Simulation summary

## crystalline MoTi on amorphous HfSiO4 with 2 O/nm² between them
r²SCAN with HSE06 band edges results
remark: a learned potential made the glass; doubtful
E<sub>F</sub> − E<sub>v</sub> at the interface: 4.444 eV